{"compound": "Y6AgGa5", "space_group": "Cmmm, No. 65", "method": "r²SCAN", "absorption of a small sphere in water (400 to 700 nm) [μm²/μm³]": 14, "absorption of a small sphere in water (700 to 1350 nm) [μm²/μm³]": 3.4}
{"compound": "C17H14O8", "space_group": "P-1, No. 2", "method": "r²SCAN+rVV10", "mean Bader basin volume (C) [Å³]": 8.6, "mean Bader basin volume (H) [Å³]": 5.9, "mean Bader basin volume (O) [Å³]": 15.3}
{"compound": "Ca4Pt3Au", "space_group": "P4/mmm, No. 123", "method": "r²SCAN", "colour CIELAB (L*)": 86, "colour CIELAB (a*)": -1, "colour CIELAB (b*)": 9, "colour CIELAB (C*)": 10}
{"compound": "Cs3U2NpSe9", "space_group": "P-3m1", "method": "r²SCAN+rVV10", "formation energy [eV/atom]": -1.46}